Formula & Space group & Case & Method & Remark & Result \\
\hline
monoclinic InGaZnO$_4$ (indium gallium zinc oxide) & P2/m & point defect F$_{\mathrm{i}}$, Ga and Zn ordered in rows, charge +2, spin 3/2, about Cs symmetry, nucleus: In with 6 O at 2.14 to 2.25 Å, 7.38 Å from the atom with the most spin, mean of 2 alike & DD-PBE0 on HSE06 geometries & the sign means little, as η is near 1 & indium-115 quadrupole coupling constant eQV_zz/h 145 MHz \\
GaSb (110) surface, otherwise clean & - & reaction AsH2* + H* → AsH* + H2(g) (elimination from an adsorbed fragment; the group's H leaves with the other site's H) at two bonded surface atoms (Ga-AsH2 and Sb-H), 1.58 nm² supercell & r2SCAN+rVV10 & - & zero-point energy difference between transition state and initial state -0.05 eV \\
rock-salt GaN co-doped with 2.08 at.% Li and 4.17 at.% Ti (cation basis) & - & zero stress, one Ga$_{45}$Ti$_2$LiN$_{48}$ special quasirandom structure (SQS) & DFT-LDA & not checked against measurements & a-axis length 4.185 Å \\
6-fold site of α-AlF$_3$(01$\bar{1}$2) & - & reaction Al* + 3 F* + 2 CH3COOH(g) → Al vacancy + AlF(CH3COO)2(g) + 2 HF(g) at a top Al atom (originally bonded to 6 F), 1.92 nm² supercell & HSE06-D3(BJ)//r2SCAN+rVV10 & r2SCAN+rVV10 missed its lab check on which materials etch & net reaction energy per atom removed 4.86 eV \\
the gas-phase protolysis ScBrF2 + HF → ScF3 + HBr & - & - & collision-limit rate theory on PBE0-D3(BJ)//ωB97X-D3(BJ) & the same calculation in ωB97M-V missed its lab check on rates; no saddle was found, and the real rate may be far lower & log10 rate constant (upper bound, cm3 molecule-1 s-1, 100 °C, high-P limit) -9.3; log10 rate constant (upper bound, cm3 molecule-1 s-1, 200 °C, high-P limit) -9.3; log10 rate constant (upper bound, cm3 molecule-1 s-1, 300 °C, high-P limit) -9.3; log10 rate constant (upper bound, cm3 molecule-1 s-1, 400 °C, high-P limit) -9.3 \\
Al(CH3CH(CH2)CH3)2(Me-amd) adsorbed on Al/Cu-terminated θ-CuAl2(101) & - & Me-amd: N,N'-dimethylacetamidinate & rev-vdW-DF2 & this method missed its lab check & E$_{ad}$ (negative = bound) -1.59 eV; E$_{form}$ using solid Al and CH$_4$, NH$_3$ and H$_2$ gases as references 6.86 eV \\
diamond cubic elemental silicon & Fd$\bar{3}$m & C$_{\mathrm{Si}}$-Fe$_{\mathrm{i}}$, total magnetic moment 3 μB for q = +1 and 2 μB for q = 0, metastable configuration at q = 0 & DD-r2SCAN & the pair isn't bound at some charges; such values missed their lab check & emission FWHM at 0 K for electron capture in charge state +1 0.10 eV; spectral width of the emission at T = 0 K (h⁺ capture, initial q = 0) 0.14 eV \\
the reaction chd* → cyclo[CH2CHCHCHCHCH]* + H* on Mo(110) precovered with 8.0 Cl per nm² & - & 1.12 nm² cell, chd: 1,3-cyclohexadiene & RPBE//rev-vdW-DF2 & the barrier may be too low, as DFT didn't follow the whole path; the reactant is unbound in this method, so this means little & intrinsic activation energy of the surface step, from the adsorbed reactant 1.84 eV \\
tetragonal ZrSiO$_4$ (zirconium(IV) silicate) & I4$_1$/amd & La$_{\mathrm{Zr}}$-N$_{\mathrm{O}}$, charge-state-specific ground-state geometry & r2SCAN meta-GGA & the pair may not be bound; not checked against measurements & ΔV$_{rel}$ (q = -1, E$_F$ = E$_V$) 19.6 Å3; V$_{rel}$ (q = -1, E$_F$ = CBM) 15.2 Å3 \\
a Si vacancy near the interface of HfO2/SiO2 on Si(110) & - & 0.8 Å into the Si from interface 1, the upper (110) face of Si against SiO2, at a site bonded to 1 O + 3 Si, Fermi level at the VBM of Si, against Si & HSE06 hybrid DFT & one site in one model; includes a wider rearrangement of the stack; not checked against measurements & ΔH$_f$ (q = +1) 2.18 eV; ΔH$_f$ (q = 0) 1.90 eV; ΔH$_f$ (q = -2) 4.70 eV \\
Ru(0001) surface with a 1/4 ML p(2×2) oxygen adlayer in hcp hollow sites & - & C atom (bonded to 2 H, N and C; C-N 1.46 Å, C-C 1.53 Å; one of 5 alike) of intact adsorbed Hf(NEt2)4, adsorbed at a surface density of 0.57 × 10¹⁴ per cm² & r2SCAN ΔSCF on r2SCAN+rVV10 geometries & its lab check passed, but had no case like this; a charge-transfer final state, so the main line may lie higher & C 1s BE (vs. E$_F$, one-point calibration to experiment) 285.42 eV \\
orthorhombic Ta$_3$B$_4$ & Immm & - & RPBE & not checked against measurements & (ρ₀λ)_a, constant mean free path 9.03 ×10⁻¹⁶ Ω m²; ρ₀λ product along b (constant mean free path approximation) 11.0 ×10⁻¹⁶ Ω m²; c-axis ρ₀λ figure of merit in the constant-mean-free-path approximation 12.7 ×10⁻¹⁶ Ω m²; (ρ₀λ)_avg, average over transport directions, constant mean free path 10.7 ×10⁻¹⁶ Ω m² \\
amorphous SiOₓ with x = 1.5 (modelled as Si44O66) & - & one He atom, at one cell's bottleneck, in a ring of 7 Si and 6 O atoms, centred 2.16 Å from the nearest atom of the undisturbed glass, closest contact He to O 2.34 Å, at the transition state & r2SCAN+rVV10 & the glass is a bond-switching model & Bader effective charge of helium -0.02 e; maximum displacement magnitude among the glass matrix atoms 0.18 Å; glass deformation energy E$_{def}$ 0.05 eV \\
monoclinic HfO2 & P21/c & F on O's site next to Sr on Hf's site, charge 0, spin 1/2, on the O site with 3 Hf at a mean 2.08 Å, about C1 symmetry, nucleus: Sr with 1 F at 2.30 Å and 6 O at 2.31 to 2.47 Å, part of the defect, 2.37 Å from the atom with the most spin & r2SCAN on HSE06 geometries & this charge is never the stable one & N↑ − N↓ in the atom's Voronoi cell 0.018 electrons \\
Zr(C2H4)CpCl2 adsorbed on Al-terminated D023-ZrAl3(110) & - & - & optB88-vdW//rev-vdW-DF2 & the same calculation in rev-vdW-DF2 missed its lab check & E$_{form}$ using solid Zr and CH$_4$, HCl and H$_2$ gases as references 1.54 eV \\
zinc-blende SiGe & F-43m & vanadium (V, which isn't a vacancy) on Si's site, an ordered alloy, charge -1, spin 1, about Td symmetry, nucleus: Si with 4 Ge at 2.39 to 2.40 Å, 7.87 Å from the atom with the most spin, mean of 12 alike & DD-PBE0 on HSE06 geometries & - & N↑ − N↓ in the atom's Voronoi cell -0.003 electrons \\